First-principles data

interfacial diffusion of Sb along the Ti-terminated Rh(111)–TiN(111) coincidence boundary, matched at 16:13 surface cells, rotated by 13.9°, TiN strained by -0.4% and -0.4% by r²SCAN (remark: this method missed its lab check; an idealized interface) → substitutional antimony energy relative to the most stable antimony state there 0.00 eV, energy of the Sb–vacancy pair on the Rh lattice sites above the Sb ground-state configuration there 1.13 eV